Computed values

GaPN2 [Pc], temperature: 300, bands: hse06, carriers: holes, doping: 19; AMSET (r2SCAN's bands fitted to HSE06's, with spin-orbit coupling); Seebeck coefficient with 10¹⁹ holes per cm³ at 300 K by AMSET: 200 μV/K; peak power factor with holes at 300 K by AMSET: 6.6 μW/(cm K²); peak figure of merit with holes at 300 K for an assumed lattice: 0.17
Ta2Ni2Ru [I4/mmm]; r2SCAN, from the Fermi surface; mean plasma frequency: 2.98 eV
Ra2HfO4 [I4/mmm]; a calculation of effective masses (r2SCAN on HSE06's structure, without spin-orbit coupling); mean hole mass: 1.40 mₑ; density-of-states mass of the electrons: 0.57 mₑ; electron mass in the lightest direction: 0.47 mₑ; electron mass in the heaviest direction: 0.87 mₑ; electrons' distance to the next band at their edge: 0.17 eV; density-of-states mass of the holes: 3.71 mₑ
K3Cd2ZnSb3 [P-62m]; a learned potential, harmonic, on a structure that the potential relaxed and DFT didn't; lowest optical phonon at Γ (negative if imaginary) by a learned potential: 32 cm⁻¹; highest phonon at Γ without the LO shift by a learned potential: 202 cm⁻¹; lowest phonon among the waves that double the cell (negative if imaginary) by a learned potential: 25 cm⁻¹; most imaginary phonon (negative, or 0 if there is none) by a learned potential: 0 cm⁻¹; top of the phonon spectrum by a learned potential: 207 cm⁻¹; mean phonon frequency by a learned potential: 104 cm⁻¹
YMg2In [P4/mmm]; phonons alone in r2SCAN, at 300 K; mean free path of electrons at 300 K in r2SCAN: 10.1 nm
GaGeP [P3m1]; DFT-r2SCAN; density: 4.54 g/cm³; cohesive energy: 3.68 eV/atom
Sr(N3)2 [R-3m]; DFT-r2SCAN; energy of formation: -0.15 eV/atom; vs expt.: Sr(N3)2 (Fddd): formation enthalpy = 8.8 kJ/mol, or 0.013 eV/atom (298 K)
KPt2S3 [R-3m]; DFT-r2SCAN; density: 6.27 g/cm³; energy above competing phases: -49 meV/atom; cohesive energy: 4.32 eV/atom; vs expt.: KPt2S3 (phase not stated): density = 6.44 g/cm³ (288 K)
Ac3RuIr2Sn3 [P-62m]; DFT-r2SCAN; net moment: 0.00 μB/atom
RbBa2LuSi2O8 [C2/c]; DFT-r2SCAN; density: 5.52 g/cm³; energy above competing phases: -3 meV/atom; cohesive energy: 6.17 eV/atom
AlSiSe3 [R-3]; r2SCAN+rVV10; volume: 22.6 Å³/atom
Cs7AuC58 [P2/m], wavelength: 633, thickness: 10; DFT-r2SCAN; redness a*: 35; yellowness b*: -1; chroma C*: 35; share of sunlight that a flat surface absorbs: 60 %; transmittance of daylight through a film 10 nm thick: 93 %; width of the hyperbolic range of photon energy: 1.21 eV